Simulation summary

| crystal | space group | system | theory | remark | result |
|---|---|---|---|---|---|
| tetragonal In2MgGeN4 | I-42m, #121 | inner-shell 2p3/2 electrons of Mg atoms | DFT-HSE06 | - | BE relative to the VBM 47.66 eV |
| monoclinic CdLiNa6 | C2/m, #12 | - | DFT-r2SCAN | - | volume 31.8 Å3/atom |
| monoclinic BeAs2 | C2/c, #15 | - | r²SCAN + spin-orbit coupling | The undoped crystal's own electrons and holes change the coefficient by 10 μV/K or more up to 10¹⁸ per cm³ at 600 K and up to 10¹⁹ at 900 K, and the second set's often at heavier doping and lower temperature too. Those values hang on the gap, and on giving electrons and holes the same relaxation time. r2SCAN usually makes a gap too narrow. HSE06 gives these bands a gap of 0.92 eV | undoped σ/τ along the least conducting axis at 300 K 3.9e-05 ×10¹⁸ per Ω m s; undoped σ/τ along the least conducting axis at 600 K 0.025 ×10¹⁸ per Ω m s; undoped σ/τ along the least conducting axis at 900 K 0.30 ×10¹⁸ per Ω m s |
| tetragonal Ti2Y2O5Se2 | I4/mmm, #139 | - | HSE06 + spin-orbit coupling | - | intrinsic electron or hole concentration at 600 K 2e+15 cm^-3; intrinsic electron or hole concentration at 900 K 1.5e+17 cm^-3 |